According to LAK with a full core hole on r2SCAN geometries, an O atom (neighbours Ga at 1.91 Å (which has 5 O), In at 2.11 Å (5 O), In at 2.15 Å (6 O); 2.41 Å from the defect) at an O vacancy (charge 0; the missing O was bonded to 1 In and 3 Ga; nearest metals Ga at 1.8 Å, Ga at 2.3 Å, Ga at 2.3 Å, In at 2.4 Å and Ga at 3.6 Å) in amorphous InGaZnO4 (1 eV broadening, energy scale calibrated to ZnO's measured peak) (remark: such values missed their lab check; a learned potential made the glass; it may ionize in a larger cell) has an energy position of peak 5 of 5 in the O K-edge X-ray absorption near-edge structure of 544.9 eV.